Simulation summary

Ga2O3 with an amorphous structure, O atom (bonded to 3 Ga; 2.65 Å from the defect) at an O vacancy holding two H (charge +2; as one H on metal and a hydroxyl; the missing O was bonded to 3 Ga; nearest metals Ga at 1.8 Å, Ga at 1.9 Å, Ga at 2.3 Å, Ga at 3.0 Å and Ga at 3.7 Å) by r²SCAN (remark: not checked against measurements; a learned potential made the glass; without the cell's charged background, about 0.2 eV higher per unit of positive charge; with the core hole its sign may differ) → initial-state O 1s binding-energy shift (relative to its element's mean in the defect-free film) 0.65 eV, initial-state O 1s binding-energy shift (relative to the same atom without the defect) 0.32 eV
non-crystalline Ga-Zn oxide of metal composition Ga:Zn = 2:1, O atom (bonded to 2 Ga and 1 Zn; 3.39 Å from the defect) at interstitial H (charge -1; as a hydroxyl; nearest metals Ga at 2.4 Å, Zn at 2.4 Å, Zn at 2.5 Å, Ga at 3.0 Å and Ga at 3.4 Å) by r²SCAN (remark: not checked against measurements; a learned potential made the glass; metals trap two of the electrons; includes a lasting rearrangement of the glass; without the cell's charged background, about 0.2 eV higher per unit of positive charge; with the core hole its sign may differ) → initial-state O 1s binding-energy shift (relative to its element's mean in the defect-free film) 0.25 eV, initial-state O 1s binding-energy shift (relative to the same atom without the defect) 0.23 eV
amorphous In-Ga-Zn oxide (In:Ga:Zn = 1:2:1), O atom (bonded to 2 Ga and 1 Zn; 2.80 Å from the defect) at an O vacancy with one H 3.9 Å away (charge -1; as H on metal; the missing O was bonded to 2 Ga and 1 Zn; the metals nearest to the vacant site are Ga at 1.3 Å, Ga at 2.1 Å, In at 2.1 Å, Ga at 3.3 Å and Ga at 3.4 Å) by r²SCAN (remark: not checked against measurements; a learned potential made the glass; metals trap two of the electrons, and in HSE06 such forms are almost never as stable as charge +1; without the cell's charged background, about 0.2 eV higher per unit of positive charge; with the core hole its sign may differ) → initial-state O 1s binding-energy shift (relative to its element's mean in the defect-free film) -0.17 eV, initial-state O 1s binding-energy shift (relative to the same atom without the defect) -0.05 eV
amorphous InGaZnO4, O atom (bonded to 1 In, 2 Ga and 1 Zn; 3.11 Å from the defect) at an O vacancy holding one H (charge -1; as H on metal; the missing O was bonded to 1 In and 2 Ga; nearest metals Ga at 1.7 Å, Ga at 1.8 Å, In at 2.4 Å, Zn at 2.8 Å and Zn at 3.2 Å) by r²SCAN (remark: not checked against measurements; a learned potential made the glass; metals trap two of the electrons, and in HSE06 such forms are almost never as stable as charge +1; without the cell's charged background, about 0.2 eV higher per unit of positive charge; with the core hole its sign may differ) → initial-state O 1s binding-energy shift (relative to its element's mean in the defect-free film) 0.26 eV, initial-state O 1s binding-energy shift (relative to the same atom without the defect) 0.12 eV
non-crystalline In-Ga oxide of metal composition In:Ga = 1:2, O atom (bonded to 1 In and 2 Ga; 2.79 Å from the defect) at an O vacancy holding one H (charge +1; as H on metal; the missing O was bonded to 3 Ga; nearest metals Ga at 1.9 Å, Ga at 1.9 Å, Ga at 2.6 Å, In at 3.2 Å and Ga at 3.3 Å) by r²SCAN (remark: not checked against measurements; a learned potential made the glass; without the cell's charged background, about 0.2 eV higher per unit of positive charge; with the core hole its sign may differ) → initial-state O 1s binding-energy shift (relative to its element's mean in the defect-free film) 0.08 eV, initial-state O 1s binding-energy shift (relative to the same atom without the defect) -0.17 eV
non-crystalline In-Zn oxide of metal composition In:Zn = 1:3, O atom (bonded to 2 In and 1 Zn; 3.68 Å from the defect) at interstitial H (charge -1; as a hydroxyl; nearest metals Zn at 2.3 Å, Zn at 2.5 Å, Zn at 2.7 Å, In at 2.7 Å and In at 2.7 Å) by r²SCAN (remark: not checked against measurements; a learned potential made the glass; it may ionize in a larger cell; metals trap two of the electrons, and in HSE06 such forms are almost never as stable as charge +1; without the cell's charged background, about 0.2 eV higher per unit of positive charge; with the core hole its sign may differ) → initial-state O 1s binding-energy shift (relative to its element's mean in the defect-free film) -0.29 eV, initial-state O 1s binding-energy shift (relative to the same atom without the defect) -0.05 eV
non-crystalline Ga-Zn oxide of metal composition Ga:Zn = 1:1, O atom (bonded to 1 Ga and 2 Zn; 3.57 Å from the defect) at an O vacancy (charge +2; the missing O was bonded to 3 Ga; nearest metals Ga at 1.8 Å, Ga at 1.8 Å, Ga at 2.3 Å, Zn at 3.3 Å and Zn at 3.4 Å) by r²SCAN (remark: not checked against measurements; a learned potential made the glass; includes a lasting rearrangement of the glass; without the cell's charged background, about 0.2 eV higher per unit of positive charge; with the core hole its sign may differ) → initial-state O 1s binding-energy shift (relative to its element's mean in the defect-free film) -0.56 eV, initial-state O 1s binding-energy shift (relative to the same atom without the defect) 0.03 eV
non-crystalline In-Zn oxide of metal composition In:Zn = 2:1, O atom (bonded to 4 In; 3.31 Å from the defect) at interstitial H (charge +1; as a hydroxyl; nearest metals Zn at 2.4 Å, In at 2.8 Å, In at 2.8 Å, In at 2.9 Å and In at 3.2 Å) by r²SCAN (remark: not checked against measurements; a learned potential made the glass; without the cell's charged background, about 0.2 eV higher per unit of positive charge; with the core hole its sign may differ) → initial-state O 1s binding-energy shift (relative to its element's mean in the defect-free film) 0.11 eV, initial-state O 1s binding-energy shift (relative to the same atom without the defect) 0.07 eV
amorphous In-Ga-Zn oxide (In:Ga:Zn = 3:1:1), O atom (bonded to 2 In and 1 Zn; 3.23 Å from the defect) at an O vacancy holding one H (charge +1; as H on metal; the missing O was bonded to 2 In and 1 Ga; nearest metals Ga at 1.8 Å, In at 2.1 Å, In at 2.6 Å, In at 3.2 Å and In at 3.7 Å) by r²SCAN (remark: not checked against measurements; a learned potential made the glass; without the cell's charged background, about 0.2 eV higher per unit of positive charge; with the core hole its sign may differ) → initial-state O 1s binding-energy shift (relative to its element's mean in the defect-free film) -0.16 eV, initial-state O 1s binding-energy shift (relative to the same atom without the defect) 0.18 eV
a-InGaZnO (In:Ga:Zn = 1:4:1), O atom (bonded to 3 Ga; 1.90 Å from the defect) at interstitial H (charge -1; as a hydroxyl; nearest metals Ga at 2.4 Å, Ga at 2.5 Å, Ga at 2.6 Å, Ga at 3.0 Å and In at 3.1 Å) by r²SCAN (remark: not checked against measurements; a learned potential made the glass; metals trap two of the electrons, and in HSE06 such forms are almost never as stable as charge +1; without the cell's charged background, about 0.2 eV higher per unit of positive charge; with the core hole its sign may differ) → initial-state O 1s binding-energy shift (relative to its element's mean in the defect-free film) 0.11 eV, initial-state O 1s binding-energy shift (relative to the same atom without the defect) 0.03 eV
non-crystalline In-Ga oxide of metal composition In:Ga = 2:1, O atom (bonded to 2 In and 1 Ga; 3.78 Å from the defect) at interstitial H (charge -1; as a hydroxyl; nearest metals In at 2.6 Å, In at 2.6 Å, Ga at 2.8 Å, Ga at 2.9 Å and In at 2.9 Å) by r²SCAN (remark: not checked against measurements; a learned potential made the glass; it may ionize in a larger cell; metals trap two of the electrons, and in HSE06 such forms are almost never as stable as charge +1; includes a lasting rearrangement of the glass; without the cell's charged background, about 0.2 eV higher per unit of positive charge; with the core hole its sign may differ) → initial-state O 1s binding-energy shift (relative to its element's mean in the defect-free film) 0.13 eV, initial-state O 1s binding-energy shift (relative to the same atom without the defect) 0.00 eV
amorphous In-Zn oxide (In:Zn = 1:2), O atom (bonded to 2 In and 2 Zn; 2.55 Å from the defect) at two interstitial H from a split H2 (charge 0; as one H on metal and a hydroxyl; the metals nearest to either H are Zn at 1.6 Å, Zn at 2.4 Å, Zn at 2.4 Å, Zn at 2.5 Å and In at 2.6 Å) by r²SCAN (remark: not checked against measurements; a learned potential made the glass; with the core hole its sign may differ) → initial-state O 1s binding-energy shift (relative to its element's mean in the defect-free film) -0.18 eV, initial-state O 1s binding-energy shift (relative to the same atom without the defect) -0.02 eV
non-crystalline In-Ga oxide of metal composition In:Ga = 1:5, O atom (bonded to 2 Ga; to 3 Ga without the defect; 2.46 Å from the defect) at an O vacancy holding one H (charge -1; as H on metal; the missing O was bonded to 3 Ga; nearest metals Ga at 1.7 Å, Ga at 1.8 Å, Ga at 2.2 Å, In at 3.2 Å and Ga at 3.4 Å) by r²SCAN (remark: not checked against measurements; a learned potential made the glass; metals trap two of the electrons, and in HSE06 such forms are almost never as stable as charge +1; without the cell's charged background, about 0.2 eV higher per unit of positive charge; with the core hole its sign may differ) → initial-state O 1s binding-energy shift (relative to its element's mean in the defect-free film) -1.16 eV, initial-state O 1s binding-energy shift (relative to the same atom without the defect) -1.01 eV
non-crystalline In-Zn oxide of metal composition In:Zn = 5:1, O atom (bonded to 3 In and 1 Zn; 2.56 Å from the defect) at an O vacancy (charge +2; the missing O was bonded to 2 In and 1 Zn; nearest metals Zn at 2.1 Å, In at 2.5 Å, In at 2.5 Å, Zn at 2.6 Å and In at 3.4 Å) by r²SCAN (remark: not checked against measurements; a learned potential made the glass; without the cell's charged background, about 0.2 eV higher per unit of positive charge; with the core hole its sign may differ) → initial-state O 1s binding-energy shift (relative to its element's mean in the defect-free film) 0.62 eV, initial-state O 1s binding-energy shift (relative to the same atom without the defect) 0.38 eV
a-InGaZnO (In:Ga:Zn = 2:1:3), O atom (neighbours In at 2.16 Å (which has 6 O), In at 2.17 Å (6 O), In at 2.19 Å (5 O), In at 2.20 Å (5 O); 2.98 Å from the defect) at an O vacancy (charge +2; the missing O was bonded to 2 In and 2 Zn; nearest metals In at 2.3 Å, In at 2.6 Å, Zn at 2.7 Å, Zn at 3.0 Å and Zn at 3.1 Å) by r²SCAN (remark: not checked against measurements; a learned potential made the glass; without the cell's charged background, about 0.2 eV higher per unit of positive charge; with the core hole its sign may differ) → initial-state O 1s binding-energy shift (relative to its element's mean in the defect-free film) 0.75 eV, initial-state O 1s binding-energy shift (relative to the same atom without the defect) 0.59 eV
amorphous In-Ga-Zn oxide (In:Ga:Zn = 3:2:1), O atom (bonded to 2 In and 2 Ga; 2.71 Å from the defect) at an O vacancy holding two H (charge 0; as two H on metals; the missing O was bonded to 2 In, 1 Ga and 1 Zn; nearest metals Zn at 1.7 Å, Ga at 2.0 Å, In at 2.8 Å, In at 2.8 Å and In at 3.2 Å) by r²SCAN (remark: not checked against measurements; a learned potential made the glass; includes a lasting rearrangement of the glass; with the core hole its sign may differ) → initial-state O 1s binding-energy shift (relative to its element's mean in the defect-free film) 0.23 eV, initial-state O 1s binding-energy shift (relative to the same atom without the defect) -0.13 eV